Task: estimate the r2SCAN result for Al on N's site in TaN [P-62m] (remark: not checked against measurements; may not be converged with the cell's size).
Answer: solution energy of Al relative to bulk Al and N2 9.14 eV

Q: What does RPBE on r2SCAN geometries give for Nb on Pd's site in Pd2Si [P-62m] (the lowest of the inequivalent sites) (remark: not checked against measurements)?
A: The dissolution energy of Nb with elemental bulk Nb and Pd as reference states is 0.83 eV.

Task: estimate the PBEsol on r2SCAN geometries result for Ti at an interstitial site in orthorhombic Mo2C [Pbcn, orthorhombic] (remark: not checked against measurements).
Answer: E_sol(Ti) vs. bulk Ti 4.13 eV

Task: estimate the PBEsol on r2SCAN geometries result for Be at an interstitial site in cubic HfN [Fm-3m, cubic] (remark: not checked against measurements; it pushes an atom of N off its site).
Answer: E_sol(Be) vs. bulk Be 5.17 eV

Q: What does r2SCAN give for Re substituting for Si in hexagonal TaSi2 [P6222, hexagonal] (chemical potentials bounded by the elemental phases or spontaneous vacancy formation, competing compounds not considered) (remark: not checked against measurements)?
A: The solution energy of Re under Ta-rich conditions, relative to bulk Re is 1.66 eV and the solution energy of Re under Si-rich conditions, relative to bulk Re is 2.35 eV.

Task: estimate the r2SCAN result for Cd at an interstitial site in hexagonal TaB2 [P6/mmm, hexagonal] (remark: not checked against measurements; the ideal crystal is unstable in this method; it pushes an atom of B off its site).
Answer: E_sol(Cd) vs. bulk Cd 11.42 eV

Q: What does PBE0-D3(BJ) on r2SCAN+rVV10 geometries give for one NO molecule in amorphous As2Se3 (at one cell's lowest site, centred 2.7 Å from the nearest atom of the undisturbed glass, closest contact N to Se 2.91 Å) (remark: not checked against measurements; a learned potential made the glass; the search can miss sites where the gas takes an electron or reacts)?
A: The incorporation energy E_inc (free-gas reference, negative means bound) is -0.19 eV.

Task: estimate the HSE06 on r2SCAN geometries result for an extra Mo atom in amorphous TiSi2O6 (charge +1, Fermi level at mid-gap, mean over cells' lowest sites) (remark: not checked against measurements; a learned potential made the glass).
Answer: E_sol (ref. free Mo atom) -3.84 eV

Q: What does PBEsol on r2SCAN geometries give for Sc substituting for Si in orthorhombic TiSi [Pnma, orthorhombic] (chemical potentials bounded by the elemental phases or spontaneous vacancy formation, competing compounds not considered) (remark: not checked against measurements)?
A: The solution energy of Sc under Ti-rich conditions, relative to bulk Sc is 1.81 eV and the solution energy of Sc under Si-rich conditions, relative to bulk Sc is 3.52 eV.

Task: estimate the RPBE on r2SCAN geometries result for In substituting for C in trigonal W2C [P-31m, trigonal] (energetically preferred site among the inequivalent ones) (remark: not checked against measurements).
Answer: solution energy of In relative to bulk In and diamond 7.56 eV

Q: What does PBEsol on rescaled r2SCAN geometries give for P bound to the Ru vacancy in tetragonal Ru2Al3 [I4/mmm, tetragonal] (4 Ru and 5 Al around P, one Al hop giving V_Al + Al_Ru, vacancy E_f included, relative to P in P2(g) and removed Ru in its elemental phase) (remark: not checked against measurements)?
A: The solution energy without ZPE correction is -0.72 eV and the heat of solution with the ZPE correction calculated in r2SCAN is -0.69 eV.

Q: What does HSE06 on r2SCAN geometries give for a single Ir interstitial in densified amorphous SiO2 (-1 charge state, Fermi level at the middle of the gap, averaged over supercells using the most stable site in each) (remark: not checked against measurements; the glass is a bond-switching model)?
A: The E_sol (ref. free Ir atom) is -0.68 eV.